| crystal | system | functional | remark | core-level Ru 3d5/2 binding-energy shift (relative to the substrate's own line) [eV] | initial-state part of the Ru 3d5/2 shift (relative to the substrate's own line) [eV] | final-state (screening) part of the Ru 3d5/2 shift (relative to the substrate's own line) [eV] |
|---|---|---|---|---|---|---|
| clean (110)-oriented RuAl surface | surface Ru atom (bonded to 6 Al and 4 Ru, and to C and O of the adsorbate; 0.1 Å above the adsorbate-free surface's top heavy atom; one of 3 alike) beside intact adsorbed tricarbonyl(2,3-dimethylbutadiene)ruthenium, coverage 1.00 per nm² | r2SCAN ΔSCF on r2SCAN+rVV10 geometries | its lab check passed, but had no case like this; at best metastable, as a reacted form is lower | 0.27 | 0.33 | -0.06 |